Calculated properties

DFT (PBEsol) gives a sheet of VCrCl6 a cell length a of 5.982 Å.
SevenNet-l3i5 (machine-learned potential) gives Sr₃Nb₂SnO₉ (P4/mmm) a bulk modulus B_0 of 156 GPa.
DFT (PBE) gives HfSn₂SiO₈ (Pmmm) (-2% biaxial strain in the (001) plane) a harmonic mean of the directional hole effective masses of 2.241 m_e.
PBE0@PBE predicts that ordered In₀.₅Ga₀.₂₅Al₀.₂₅As₀.₇₅P₀.₂₅ (Cm) (+1.2% biaxial strain in the (001) plane) has a calculated energy gap of 1.8 eV.